First-principles data

compound & space group & functional & heat of formation [eV per atom] \\
\hline
SrAg4Sb2 & R-3m & r²SCAN & -0.36 \\
Co$_{4}$NbZr & F-43m & GGA-PBEsol & -0.26 \\
monoclinic Ba2AcTaO6 & C2/m & r²SCAN & -3.33 \\
CdNa$_{2}$O$_{2}$ & P2$_{1}$/c & r²SCAN & -1.35 \\
FeLa$_{3}$N$_{5}$ & I4/mcm & r²SCAN & -1.10 \\
Fe$_{4}$Cs$_{4}$O$_{7}$F$_{2}$ & P321 & r²SCAN & -1.99 \\
VNbScB$_{6}$ & P-6m2 & r²SCAN & -0.85 \\
potassium hexafluoroantimonate & R-3 & PBE0 & -2.66 \\